GaTlCl<sub>2</sub>F<sub>4</sub> (C2/m, no. 12) was studied in GGA-PBEsol (remark: doubtful), where its average ε<sub>∞</sub> equals 3.481 and its long-wavelength index of refraction (isotropic average) equals 1.866.
Within r2SCAN+D3(BJ)-ATM, Be<sub>7</sub>CdS<sub>5</sub>Se<sub>3</sub> (P3m1, no. 156) is found to have an average ε<sub>∞</sub> of 5.317, a long-wavelength index of refraction (isotropic average) of 2.306 and a birefringence Δn (n<sub>e</sub> − n<sub>o</sub>) of 0.050.
Within GGA-PBEsol, MgNaKSiS<sub>4</sub> (I222, no. 23) is found to have an average ε<sub>∞</sub> of 4.467 and a long-wavelength index of refraction (isotropic average) of 2.114.
SnCa<sub>6</sub>S<sub>8</sub> (Fm-3m, no. 225) was studied in GGA-PBEsol (remark: doubtful), where its average ε<sub>∞</sub> equals 5.307 and its long-wavelength index of refraction (isotropic average) equals 2.304.
Within r²SCAN, InTlThF<sub>6</sub> (P-6, no. 174) is found to have an average ε<sub>∞</sub> of 3.336 and a long-wavelength index of refraction (isotropic average) of 1.827.
In the lab, Al2CaSi2O8 (anorthite, P-1) shows a refractive index of 1.583 (at 589 nm) and a size of the birefringence of 0.013 (single crystal, at 589 nm). Within r²SCAN, Al<sub>2</sub>CaSi<sub>2</sub>O<sub>8</sub> (P-3, no. 147) is found to have an average ε<sub>∞</sub> of 2.528, a long-wavelength index of refraction (isotropic average) of 1.590 and a birefringence Δn (n<sub>e</sub> − n<sub>o</sub>) of 0.006.
Within GGA-PBEsol, Li<sub>4</sub>K<sub>2</sub>PSb (Pmm2, no. 25) (remark: doubtful) is found to have an average ε<sub>∞</sub> of 6.312 and a long-wavelength index of refraction (isotropic average) of 2.512.
PoAl<sub>2</sub>S<sub>4</sub> (I4/m, no. 87) was studied in r²SCAN, where its average ε<sub>∞</sub> equals 5.854, its long-wavelength index of refraction (isotropic average) equals 2.419 and its birefringence Δn (n<sub>e</sub> − n<sub>o</sub>) equals -0.455.
NaAgCaPbCl6 (R3) was studied in r²SCAN, where its average ε<sub>∞</sub> equals 3.205, its long-wavelength index of refraction (isotropic average) equals 1.790 and its birefringence Δn (n<sub>e</sub> − n<sub>o</sub>) equals -0.003.
Al<sub>3</sub>Sc<sub>3</sub>PNO<sub>6</sub> (Cm, no. 8) was studied in r²SCAN, where its average ε<sub>∞</sub> equals 5.175 and its long-wavelength index of refraction (isotropic average) equals 2.275.
Sn<sub>2</sub>CaSr<sub>3</sub>O<sub>8</sub> (Pm, no. 6) was studied in r²SCAN, where its average ε<sub>∞</sub> equals 3.679 and its long-wavelength index of refraction (isotropic average) equals 1.918.
Cs<sub>2</sub>PoI<sub>6</sub> (I4/m, no. 87) (under biaxial strain of +4.5% in the (001) plane) was studied in r²SCAN, where its average ε<sub>∞</sub> equals 4.310, its long-wavelength index of refraction (isotropic average) equals 2.076 and its birefringence Δn (n<sub>e</sub> − n<sub>o</sub>) equals 0.015.
Within HLE16, Sr<sub>4</sub>B<sub>2</sub>O<sub>6</sub>BrCl (P3m1, no. 156) is found to have an average ε<sub>∞</sub> of 2.587, a long-wavelength index of refraction (isotropic average) of 1.608 and a birefringence Δn (n<sub>e</sub> − n<sub>o</sub>) of -0.043.
Sr2ZnTeO6 (C2/m) was studied in GGA-PBEsol, where its average ε<sub>∞</sub> equals 4.462 and its long-wavelength index of refraction (isotropic average) equals 2.112.
Within GGA-PBEsol, HfTl<sub>2</sub>Cl<sub>2</sub>Br<sub>4</sub> (C2/m, no. 12) is found to have an average ε<sub>∞</sub> of 4.524 and a long-wavelength index of refraction (isotropic average) of 2.127.
Within GGA-PBEsol, Be<sub>4</sub>Na<sub>4</sub>AsP<sub>3</sub> (I4mm, no. 107) is found to have an average ε<sub>∞</sub> of 7.750 and a long-wavelength index of refraction (isotropic average) of 2.784.
Within HLE16, ZnHgCdMgSe<sub>4</sub> (Pm, no. 6) is found to have an average ε<sub>∞</sub> of 5.346 and a long-wavelength index of refraction (isotropic average) of 2.312.
Within r²SCAN, InAlY<sub>2</sub>O<sub>6</sub> (Cm, no. 8) is found to have an average ε<sub>∞</sub> of 3.791 and a long-wavelength index of refraction (isotropic average) of 1.947.
Within GGA-PBEsol, LaAlS2 (P21/m) (remark: doubtful) is found to have an average ε<sub>∞</sub> of 13.42 and a long-wavelength index of refraction (isotropic average) of 3.663.
LuNbS₄ (P2/c) was studied in GGA-PBEsol (remark: doubtful), where its average ε<sub>∞</sub> equals 13.42 and its long-wavelength index of refraction (isotropic average) equals 3.663.
BaBO<sub>3</sub> (P1, no. 1) (external pressure of 1.5 GPa) was studied in r2SCAN+D3(BJ), where its average ε<sub>∞</sub> equals 2.890 and its long-wavelength index of refraction (isotropic average) equals 1.700.
Within r²SCAN, Sn<sub>3</sub>S<sub>2</sub>I<sub>2</sub> (C2/m, no. 12) (remark: doubtful) is found to have an average ε<sub>∞</sub> of 8.669 and a long-wavelength index of refraction (isotropic average) of 2.944.
Within GGA-PBEsol, La<sub>3</sub>Cs<sub>3</sub>TeS<sub>5</sub> (Cm, no. 8) is found to have an average ε<sub>∞</sub> of 5.252 and a long-wavelength index of refraction (isotropic average) of 2.292.
Within GGA-PBEsol, KNaCuAs (Ama2) (remark: doubtful) is found to have an average ε<sub>∞</sub> of 8.527 and a long-wavelength index of refraction (isotropic average) of 2.920.